Computed values

ordered In₀.₆₂₅Al₀.₃₇₅P [Cm], germanium at the phosphorus position (Ge_P) (site 1 of 8), sublattice concentration 1/16 by r2SCAN+D3(BJ) (remark: doubtful: the moment doesn't fit the electron count, so bands are partly filled on this k-mesh) => total spin magnetic moment of the cell 0.556 μB, highest spin magnetic moment among all atomic sites 0.142 μB